Sc3Mn2IrSn3 (Amm2) | N12 | net magnetization 0.61 μB per atom
MgMnP (P4/nmm, No. 129), (100) surface, 9.3 Å thick | DFT (r2SCAN) | net magnetization 1.06 μB per atom